Simulation summary

Compound & Space group & Case & Theory & Density of states within about 0.2 eV of the Fermi level [states/eV per atom] & Largest spin moment on one atom [μB] & Largest orbital moment on one atom, in size [μB] \\
\hline
MnFeCo3PtNi2 & P2/m & +3.6% biaxial strain in the (001) plane & PBEsol+SOC & 1.080 & 3.092 & 0.082 \\